Task: estimate the DFT (r2SCAN) result for Co16Ir3 (P-3m1, trigonal) (remark: the magnetic order is undecided).
Answer: magnetization M 1.60 μB/atom

Q: What does DFT (r2SCAN) give for Al2MgPd2 (P4/mbm, tetragonal)?
A: The magnetization M is 0.00 μB/atom.

Q: What does DFT (r2SCAN) give for CGa2Ni5 (Cmmm, orthorhombic) (remark: the magnetic order is undecided)?
A: The magnetization M is 0.01 μB/atom.

Q: What does DFT (r2SCAN) give for CuZr (Cmcm, orthorhombic)?
A: The magnetization M is 0.00 μB/atom.